| crystal | space group | case | method | remark | result |
|---|---|---|---|---|---|
| non-crystalline InGaZnO4 | - | O atom (bonded to 1 In, 1 Ga and 1 Zn; to 1 In, 1 Ga and 2 Zn without the defect; 2.40 Å from the defect) at an O vacancy holding two H (charge 0; as two H on metals; the missing O was bonded to 1 In, 1 Ga and 1 Zn; nearest metals Ga at 1.9 Å, Zn at 2.3 Å, In at 2.5 Å, Ga at 2.8 Å and Ga at 3.1 Å) | LAK on r2SCAN geometries | such values missed their lab check; a learned potential made the glass; includes a lasting rearrangement of the glass | ¹⁷O QCC (C_Q) 4.99 MHz |
| asymmetric 21.8° grain boundary (1 -5 3)/(1 -17 5) (Σ21) in fcc Cu | - | - | LAK + Landauer transport | the same calculation in r2SCAN missed its lab check | specific resistance 0.140 fΩ m²; electron reflection coefficient R (mean), (1 -5 3) side incidence 14.5 %; electron reflection coefficient R (mean), (1 -17 5) side incidence 13.1 %; Landauer conductance per unit cross-sectional area 0.9875 ×10¹⁵ S/m² |
| the gas-phase dissociative ionization e⁻ + IrF3(OH) → IrF2(OH) + F⁺ + 2 e⁻ | - | - | ωB97M-V//ωB97X-D3(BJ) | not checked against measurements | thermochemical reaction threshold ΔE(0 K) 21.11 eV |
| 4H-SiC | P63mc | F on C's site next to N on C's site, 4H polytype, charge +1, spin 1/2, on the hexagonal site of C and the quasi-cubic site of C, about C1 symmetry, nucleus: Si with 3 C at 1.87 to 1.99 Å, 3.11 Å from the atom with the most spin | r2SCAN on HSE06 geometries | this charge is never the stable one; rough, as it's sensitive to the k-mesh; the isotropic part lacks core polarization | Fermi-contact hyperfine coupling a for silicon-29 48.6 MHz; anisotropic ²⁹Si hyperfine constant b (A∥ = a + 2b) -5.50 MHz |
| adsorbed CH3CH(CH3)CH3 on Al-terminated Al3Ti(110) | - | - | optB88-vdW//rev-vdW-DF2 | the same calculation in rev-vdW-DF2 missed its lab check | E_ad (negative = bound) -0.42 eV; E_f (vs. CH4(g), H2(g)) 1.48 eV |
| OH adsorbed on amorphous Al2O3 with 7.2 OH per nm² | - | coverage 0.90 per nm², intact | ωB97M-V//r2SCAN+rVV10 | not checked against measurements; one small patch, and a learned potential made the glass; the surface is metastable, as it has a lower form; at best metastable, as a reacted form is lower in r2SCAN+rVV10 | energy of adsorption, negative when adsorption is favorable -0.70 eV |
| hydrolytic cleavage by H3O⁺(aq) of the Si–O bond in Si(OH)3-OH | - | 3 further explicit waters, etchant at 1 mol/L, an alternative to the lowest path found, associative path | DLPNO-CCSD(T)/CBS//B3LYP-D4 plus ωB97M-V/SMD solvation | this method missed its lab check; probably too high, as the hydronium must stay beside the bond | Δ‡G at 25 °C (greatest increase from the reactants or any preceding local minimum) 78.3 kJ/mol |
| Pd5Ca | P6/mmm, no. 191 | (10-11) top surface, current along [-12-10], single crystal with fully diffuse surfaces | r2SCAN + a Boltzmann size-effect model | not checked against measurements; its bulk resistivity comes from a calculation that missed its lab check | 295 K resistivity of a square nanowire, 5 nm × 5 nm cross-section 44.0 μΩ·cm; 295 K resistivity of a square nanowire, 10 nm × 10 nm cross-section 33.2 μΩ·cm; 295 K resistivity of a square nanowire, 20 nm × 20 nm cross-section 27.4 μΩ·cm |